Calculated properties

formula & space group & system & method & energy of substitution [eV] \\
\hline
tetragonal YSc$_{4}$Ir$_{5}$ & P4/mmm, #123 & Sc-site Ta (8-fold site), 1 in 16 & SOGGA11 & 0.74 \\